Calculated properties

compound & case & theory & remark & result \\
\hline
homogeneous gas-phase protolytic reaction between Ta(CH$_{3}$)$_{3}$Cl$_{2}$ and HI producing Ta(CH$_{3}$)$_{2}$Cl$_{2}$I and CH$_{4}$ & - & PW6B95-D3(BJ)//ωB97X-D3(BJ) & the same calculation in ωB97M-V missed its lab check on activation energies & H(TS) − H(separated reactants) at 298 K on the singlet (S = 0) surface 25.7 kJ/mol \\
metathesis reaction NbH$_{3}$F$_{2}$ + SiH$_{4}$ → NbH$_{4}$F + SiH$_{3}$F in the gas phase & - & CCSD(T)//ωB97X-D3(BJ) & not checked against measurements; the saddle lies below the separated products; its basis overbinds saddles with such heavy atoms, so the barrier is probably too low & H(TS) − H(separated reactants) at 298 K on the singlet (S = 0) surface 85.1 kJ/mol \\
metathesis reaction MoH(O)$_{2}$F + SiH$_{4}$ → MoH$_{2}$(O)$_{2}$ + SiH$_{3}$F in the gas phase & - & PBE0-D3(BJ)//ωB97X-D3(BJ) & not checked against measurements & H(TS) − H(separated reactants) at 298 K on the singlet (S = 0) surface 56.9 kJ/mol \\
protolysis reaction AlH(CH₃)₂(g) + (CH₃)₂NNH₂(g) → Al(CH₃N(CH₃)NH)(CH₃)₂(g) + H₂(g) & - & PBE0-D3(BJ)//ωB97X-D3(BJ) & the same calculation in ωB97M-V missed its lab check on activation energies & H(TS) − H(separated reactants) at 298 K on the singlet (S = 0) surface -14.8 kJ/mol \\
gas-phase ligand exchange Cu(iPr-amd) + SiCl4 → CuCl + SiCl3N(C(CH3)(NCH(CH3)2))(CH(CH3)2) & iPr-amd: N,N'-diisopropylacetamidinate & PBE0-D3(BJ)//ωB97X-D3(BJ) & not checked against measurements & H(TS) − H(separated reactants) at 298 K on the singlet (S = 0) surface -4.5 kJ/mol \\
homogeneous gas-phase protolytic reaction between SiH$_{3}$N(CH$_{3}$)$_{2}$ and (CH$_{3}$)$_{3}$CNH$_{2}$ producing SiH$_{3}$NHC(CH$_{3}$)$_{3}$ and HN(CH$_{3}$)$_{2}$ & - & ωB97M-V//ωB97X-D3(BJ) & this method missed its lab check on activation energies & H(TS) − H(separated reactants) at 298 K on the singlet (S = 0) surface 102.7 kJ/mol \\
homogeneous gas-phase protolytic reaction between Ta(CH$_{3}$)Cl$_{2}$I$_{2}$ and HI producing TaCl$_{2}$I$_{3}$ and CH$_{4}$ & - & ωB97M-V//ωB97X-D3(BJ) & this method missed its lab check on activation energies & H(TS) − H(separated reactants) at 298 K on the singlet (S = 0) surface 38.5 kJ/mol \\
gas-phase reaction CH2CCHCHCHCCH → CHCCHCCHCCH + H2 & - & ωB97M-V//PBE0-D3(BJ) & this method missed its lab check on main-group barriers & ΔH‡ at 298 K for one step 367.8 kJ/mol \\